h-boron nitride in P63/mmc, Mg-B pair (Mg_B–B_N), at the measured lattice, charge +2, spin 1/2, about Cs symmetry, nucleus: B with 3 N at 1.43 to 1.54 Å, 2.45 Å from the atom with the most spin
functional: r²SCAN on HSE06 geometries
¹¹B quadrupolar coupling constant CQ: 3.61 MHz
spin density integrated over the atom's Voronoi cell: 0.033 electrons

gallium(III) nitride (GaN), Mn-B pair (Mn_Ga–B_Ga), charge -1, spin 5/2, about C1 symmetry, nucleus: B with 4 N at 1.58 to 1.70 Å, part of the defect, 3.13 Å from the atom with the most spin
functional: hybrid DFT (HSE06)
¹¹B quadrupolar coupling constant CQ: -0.70 MHz
asymmetry parameter of the electric-field-gradient (EFG) tensor: 0.40
spin density integrated over the atom's Voronoi cell: 0.009 electrons
spin-up minus spin-down s occupation in the atom's PAW sphere: 0.002 electrons
Np↑ − Np↓ in the atom's PAW sphere: 0.003 electrons

3C-carborundum, C-B pair (C_Si–B_Si), 3C polytype, charge 0, spin 1/2, about Cs symmetry, nucleus: B with 3 C at 1.64 Å, part of the defect, 2.61 Å from the atom with the most spin
functional: r²SCAN on HSE06 geometries
¹¹B quadrupolar coupling constant CQ: 3.98 MHz
spin density integrated over the atom's Voronoi cell: 0.022 electrons

zinc-blende SiGe in F-43m, B on Si's site next to interstitial F, an ordered alloy, charge -1, spin 1/2, about C3v symmetry, nucleus: B with 1 F at 1.43 Å and 3 Ge at 2.14 Å, part of the defect, 3.63 Å from the atom with the most spin
functional: hybrid DFT (HSE06)
remark: this charge is never the stable one; probably depends on the cell's size
¹¹B quadrupolar coupling constant CQ: 0.94 MHz
asymmetry parameter of the electric-field-gradient (EFG) tensor: 0.00
spin density integrated over the atom's Voronoi cell: 0.008 electrons
spin-up minus spin-down s occupation in the atom's PAW sphere: 0.001 electrons
Np↑ − Np↓ in the atom's PAW sphere: 0.005 electrons